Crystal	Symmetry	System	Functional	Remark	A_iso(²⁵Mg) [MHz]	Anisotropic ²⁵Mg hyperfine coupling constant b (A∥ = a + 2b) [MHz]
MgO	Fm-3m	Ga on Mg's site next to N on O's site, charge -1, spin 1/2, about C4v symmetry, nucleus: Mg with 6 O at 2.02 to 2.11 Å, 4.24 Å from the atom with the most spin, mean of 4 alike	HSE06	this charge is never the stable one; the isotropic part lacks core polarization	-6.51	-0.27
α-aluminum(III) oxide	-	Mg(Al)-C(Al) pair, charge -1, spin 1/2, about C1 symmetry, nucleus: Mg with 6 O at 1.94 to 2.10 Å, part of the defect, 2.96 Å from the atom with the most spin	HSE06	the isotropic part lacks core polarization	-0.51	-0.18
baddeleyite-type hafnium(IV) oxide	-	Ti(Hf)-Mg(Hf) pair, charge -1, spin 1/2, about C1 symmetry, nucleus: Mg with 6 O at 2.09 to 2.28 Å, part of the defect, 2.16 Å from the atom with the most spin	HSE06	this charge is never the stable one; the isotropic part lacks core polarization	2.20	-0.26